Simulation summary

monoclinic FeCSi [No. 12], spins alternating (010) planes | HSE06 | calculated band gap: 0.00 eV
triclinic NaFeClBr3 [No. 1] | r2SCAN (remark: doubtful: it includes the strain energy of another functional's geometry) | ΔHf: -1.23 eV atom⁻¹